Within r2SCAN meta-GGA, Zr5AgBi3 (#193) is found to have a number of electrons in occupied 4d states per Zr atom of 3.3, an occupied Zr 4d band center relative to the Fermi level of -1.89 eV, a number of electrons in occupied 4d states per Ag atom of 9.7, an occupied Ag 4d band center relative to the Fermi level of -5.48 eV, a number of electrons in occupied 6s states per Bi atom of 1.6 and an occupied Bi 6s band center relative to the Fermi level of -11.84 eV.
Mg2Rh5B3 (P4/mbm) was studied in r2SCAN meta-GGA, where its formation energy from the elements equals -0.6 eV/atom.
Tb3AlC (Pm-3m) was studied in r2SCAN meta-GGA (remark: metallic, and in good metals electrons carry most of the heat), where its B/G ratio equals 1.25, its longitudinal wave speed c_L equals 4.82 km/s, its transverse sound velocity equals 3.00 km/s, its v_m equals 3.31 km/s, its Debye temperature (Θ_D) equals 343 K and its minimum lattice thermal conductivity equals 0.73 W/m·K.
ZnAlPSe (#160) was studied in r²SCAN + SOC, where its bandgap (r2SCAN, SOC included) equals 2.41 eV.
Within r²SCAN+rVV10, AgBiSBr2 (Cmcm) is found to have a ⟨V_Bader⟩(Ag) of 20.0 Å^3, a ⟨V_Bader⟩(Bi) of 22.7 Å^3, a ⟨V_Bader⟩(S) of 25.8 Å^3 and a ⟨V_Bader⟩(Br) of 30.3 Å^3.
Within r2SCAN meta-GGA, AcPtAl4Si2 (#123) is found to have an average volume per atom of 19 Å3/atom.
Within r2SCAN meta-GGA, ThGa2 (P6/mmm) is found to have a density of states at the Fermi level with spin-orbit coupling of 0.17 per eV per atom.
Cu3RhO6 (#146) was studied in r2SCAN meta-GGA, where its conduction-band effective mass equals 1.90 m0.
Within r²SCAN+rVV10, CsGaBr3 (#14) is found to have a Br 4p-band center vs. VBM (occupied states) of -1.91 eV.
Ta8Nb3W2 (P-1) was studied in r2SCAN meta-GGA, where its W-site V_zz equals -2.91 ×10²¹ V/m² and its W-site field-gradient asymmetry parameter equals 0.61.
FeCo5Zn2B2 (#127) was studied in r2SCAN meta-GGA, where its ⟨V_Bader⟩(Fe) equals 10.9 Å^3, its ⟨V_Bader⟩(Co) equals 11.0 Å^3, its ⟨V_Bader⟩(Zn) equals 10.7 Å^3 and its ⟨V_Bader⟩(B) equals 7.5 Å^3.
Within r²SCAN+rVV10, Rb5AuSb2 (#166) is found to have an energy separation ΔE to the next valence band of 0.00 eV.
Y3Pt4In2 (C2/m) was studied in r2SCAN meta-GGA, where its formation energy from the elements equals -1.1 eV/atom.
Within r2SCAN meta-GGA, Mg2NiPdGa4 (Amm2) is found to have a lightness in the CIE L*a*b* color space of 79, a CIELAB a* of 3, a colour coordinate b* of -2 and a C* value in CIELAB color space of 3.
Within r2SCAN meta-GGA, Y6Ag5 (#71) is found to have an Y 4d PDOS at E_F (states/eV/Y atom) of 0.96 and an Ag 4d PDOS at E_F (states/eV/Ag atom) of 0.066.
Sr2Pd3Sb3 (#71) was studied in r²SCAN+rVV10, where its density of states at the Fermi level with spin-orbit coupling equals 0.28 per eV per atom.